Computed values

PBEsol gives an ordered alloy with Ag on 1 of 16 Mo sites in Mo (Im-3m) (neutral Mo15Ag cell of symmetry Pm-3m) a mean lattice parameter ⟨a⟩ (host-cell basis) of 3.137 Å.
harmonic transition-state theory on RPBE//rev-vdW-DF2 predicts that the reaction Al(CH3)3* → Al(CH3)2* + CH3* on Pt(111) (remark: a bond is so stretched that an adsorbate may be little more than its pieces; a reactant or product has no intact minimum; further bonds break past the saddle) has a log10 of the rate constant of the forward reaction in s⁻¹ at 200 °C of 12.1, a log10 of the rate constant of the forward reaction in s⁻¹ at 300 °C of 12.2 and a log10 of the rate constant of the forward reaction in s⁻¹ at 400 °C of 12.2.
G0W0@ωB97X-D3(BJ)//ωB97X-D3(BJ) predicts that gaseous Al2Me6 (name: trimethylaluminium dimer) (remark: not checked against measurements) has a binding energy of occupied level 2, counted from the highest, with levels of like energy grouped of 10.6 eV, a binding energy of occupied level 3, counted from the highest, with levels of like energy grouped of 11.3 eV, a binding energy of occupied level 4, counted from the highest, with levels of like energy grouped of 13.3 eV, a binding energy of occupied level 5, counted from the highest, with levels of like energy grouped of 13.6 eV, a binding energy of occupied level 6, counted from the highest, with levels of like energy grouped of 13.8 eV and a binding energy of occupied level 7, counted from the highest, with levels of like energy grouped of 14.7 eV.
r2SCAN+rVV10 predicts that the band of the wag of CH2 bonded to C and O (mixed with the umbrella of CH3 bonded to C; 3 modes per cell) at the reacting site after the step O-H* + Hf(OEt)4 → O-Hf(OEt)3* + EtOH on α-cristobalite SiO2(101) with 4.9 single silanols per nm² (1.6 nm² cell) (remark: the product may have lower forms) has a participation of the named motion in the band of 56 %.
optB88-vdW on rev-vdW-DF2 geometries gives an ordered monolayer of the thiol C8H18S (R-SH → RS* + H*, R = octyl, H* on a surface anion) on bare MgO(100) (4.55 molecules per nm², 2 per cell) (remark: not checked against measurements; protons moved, so the layer isn't quite the equation's product) a grafting energy per molecule from the vapour onto the ungrafted surface (favourable when negative) of -1.50 eV.
LAK ΔSCF on r2SCAN geometries gives an O atom (neighbours Zn at 1.90 Å (which has 3 O), Zn at 1.94 Å (4 O), Zn at 1.98 Å (4 O), Zn at 2.03 Å (4 O); 3.02 Å from the defect) at an O vacancy (charge 0; the missing O was bonded to 1 In and 3 Zn; nearest metals In at 2.1 Å, Zn at 2.2 Å, Zn at 2.5 Å, Zn at 2.7 Å and Zn at 3.1 Å) in amorphous ternary oxide containing indium and zinc in a mole ratio of 1 to 5 (remark: not checked against measurements; a learned potential made the glass; it may ionize in a larger cell) an O 1s core-level binding energy shift relative to the O average in the defect-free film of 0.41 eV.
RPBE on r2SCAN+rVV10 geometries gives a short-circuited Ru(0001)/wurtzite AlN(0001)/Ru(0001) capacitor (thickness 16 cation planes, hcp Ru electrodes strained to the film's lattice, abrupt monodomain model) (remark: the same calculation in HSE06 missed its lab check; sensitive to the k-mesh) an electron Schottky barrier height with polarization pointing away from the interface of 2.62 eV, a φ_Bn at the interface where P points from the film into the electrode of 2.78 eV, a hole barrier Φ_h at the interface with negative bound polarization charge of 1.72 eV and a hole Schottky barrier height with polarization pointing toward the interface of 1.57 eV.
PBEsol ΔSCF on r2SCAN+rVV10 geometries gives a C atom (in a molecule with no bond to the surface; bonded to 2 H and 2 C; one of 2 alike) of intact adsorbed 3-hexyne on hydroxylated α-Al2O3(0001), with 15.3 bridging OH per nm² (coverage 0.73 per nm²) an E_B(C 1s) (adsorbate-free surface E_vac = 0, calibrated to one experimental line) of 290.21 eV.
HSE06 gives a Ga vacancy near the interface of HfO2 on GaN(0001) (0.9 Å into the GaN from interface 1, the Ga face, (0001), of GaN against HfO2, at a site bonded to 3 N + 1 O) (remark: one site in one model; the defect moves or rebonds away from this site; includes a wider rearrangement of the stack; not converged with the cell's size; this method missed its lab check) a +4/+3 CTL relative to the GaN VBM of 0.79 eV, a thermodynamic transition level (+4/+3), energy below the conduction band edge of GaN of 2.42 eV, a thermodynamic transition level ε(+4/+3) relative to the valence band maximum of amorphous HfO2 of 1.85 eV, an E_c − E(+4/+3), amorphous HfO2 of 3.71 eV, a +3/+2 CTL relative to the GaN VBM of 1.86 eV and a thermodynamic transition level (+3/+2), energy below the conduction band edge of GaN of 1.35 eV.
r2SCAN gives an O atom (bonded to 2 Ga and 1 Zn; 2.62 Å from the defect) at interstitial H (charge -1; as H on metal; nearest metals Zn at 1.7 Å, Ga at 1.7 Å, Ga at 3.2 Å, Ga at 3.3 Å and Ga at 3.4 Å) in amorphous ternary oxide containing gallium and zinc in a mole ratio of 2 to 1 (remark: not checked against measurements; a learned potential made the glass; usually not the lowest form at this charge; includes a lasting rearrangement of the glass; without the cell's charged background, about 0.2 eV higher per unit of positive charge; with the core hole its sign may differ) an initial-state O 1s core-level shift (CLS) from the mean O binding energy in the defect-free film of -0.41 eV and an initial-state O 1s core-level binding energy shift relative to the same atom in the defect-free structure of -0.38 eV.
PBEsol gives Ga at the Σ13 (320)[001] symmetric tilt grain boundary in fcc Cu (one solute atom per 0.69 nm²) (remark: the same calculation in r2SCAN missed its lab check) an E_seg,min (from a bulk Cu substitutional site, negative if bound) of -0.22 eV.
rev-vdW-DF2 predicts that the surface reaction Si2Cl6(ads) → SiCl2SiCl3(ads) + Cl(ads) on Ni/Si-terminated NiSi(111) initially covered with CO at 6.9 per nm² (slab cell with a surface area of 1.16 nm²) (remark: this method missed its lab check on clean surfaces' barriers; the surface itself rearranges; the barrier may be too low, as DFT didn't follow the whole path) has an activation energy (E_a) relative to the adsorbed reactant state of 1.58 eV and a transition-state level on the energy profile, with the gas-phase reactant as zero of 1.01 eV.